Calculated properties

Calculations on an O atom (bonded to 3 In and 1 Ga; 3.07 Å from the defect) at an O vacancy (charge 0; the missing O was bonded to 1 In, 2 Ga and 1 Zn; nearest metals Ga at 1.5 Å, Ga at 1.7 Å, Zn at 2.2 Å, In at 2.4 Å and Ga at 3.5 Å) in amorphous InGaZnO4 with LAK on r2SCAN geometries (remark: such values missed their lab check; a learned potential made the glass) yield a ¹⁷O quadrupolar coupling constant C_Q of 2.48 MHz.